Calculated properties

Co substituting for Al at the Σ3 (112)[1-10] symmetric tilt grain boundary in CsCl-type IrAl (one solute atom per 0.88 nm²) was studied in r²SCAN (remark: not checked against measurements), where its segregation energy at the most stable site, relative to a substitutional site in bulk IrAl (negative = favorable segregation) equals -0.12 eV.
Within r²SCAN, Co-for-Ir substitution at the coincidence-site-lattice interface of IrAl(110) with O-terminated α-quartz SiO2(0001) (solute on the most open Ir site, one per 1.27 nm², 10:6 cell match, 0° rotation, SiO2 strain 1.4% and -0.6%) (remark: not checked against measurements; an idealized interface, with no sites tried inside the SiO2; the partner has distorted; the host has moments that may be an artifact) is found to have a segregation energy relative to a substitutional site in bulk IrAl (negative = favorable segregation) of -1.17 eV.
Within r²SCAN, Mn on the Ir site at the coincidence interface between IrAl(110) and Ta-terminated TaN(0001) in the WC structure (area per solute 1.14 nm², supercell with 9:16 surface cells, rotation angle 5.9°, in-plane strains in TaN of -0.4% and -4.2%) (remark: not checked against measurements; an idealized interface, with no sites tried inside the TaN) is found to have a segregation energy at the most stable site, relative to a substitutional site in bulk IrAl (negative = favorable segregation) of 0.45 eV.